compound, symmetry, case, method, remark, result
amorphous SiO2 with 4.1 OH per nm², -, "reaction O-H* + HfCp(NMe2)3 → O-Hf(C5H5)(NMe2)2* + HNMe2 (HfCp(NMe2)3 = (cyclopentadienyl)tris(dimethylamido)hafnium) at a full inhibitor layer of 2,2,6,6-tetramethyl-3,5-heptanedione (enol) (bound by Hthd + OH* → C11H19O2* + H2O; 1.4 per nm²), less one molecule per cell,, 1.45 nm² cell, gas at 10 Pa", transition-state theory on HSE06-D3(BJ)//r2SCAN+rVV10, "not checked against measurements; from a constrained structure, not a true saddle; one patch of a glass that a learned potential made; the slab has a lower form; with estimated vibrations", "log10 of the net rate per site in s⁻¹ at 150 °C, ignoring competing reactions 4.1; log10 of the net rate per site in s⁻¹ at 250 °C, ignoring competing reactions 3.2; log10 of the net rate per site in s⁻¹ at 350 °C, ignoring competing reactions 1.9"
InGaZnO4, P2/m, "Al on Ga's site next to interstitial F, Ga and Zn ordered in rows, charge 0, spin 1/2, about C1 symmetry, nucleus: F with 1 Al at 1.78 Å and 2 Zn at 1.97 to 2.13 Å, part of the defect, 2.18 Å from the atom with the most spin", r2SCAN on HSE06 geometries, -, site spin magnetisation (Voronoi-cell integration) 0.046 electrons
CCHCH(O)CHCHC/Ru(10-15), -, -, rev-vdW-DF2, -, minimum adsorbate–surface C–Ru distance 1.99 Å; minimum adsorbate–surface O–Ru distance 2.09 Å; longest C–C bond in the adsorbed species 1.53 Å; carbon–oxygen bond length in the adsorbate 1.45 Å
HfO2 (hafnium oxide), "Pca21, no. 29", Cr dopant on a Hf site, r2SCAN with HSE06 band edges, a further charge may be stable; this method missed its lab check, maximum stable charge state 2 e
wurtzite gallium nitride, -, "Pt at an interstitial site, spin-polarized, total moment 0 μB at charge state +4 and 1 μB at charge state +3", r2SCAN, one charge is never the lowest (negative U); one charge would lose its carrier to a band; such energies were too low in their lab check, vertical emission energy for recombination of a conduction band electron with the defect in charge state +4 1.78 eV; vertical absorption energy for exciting a valence band electron to the defect at charge +4 0.58 eV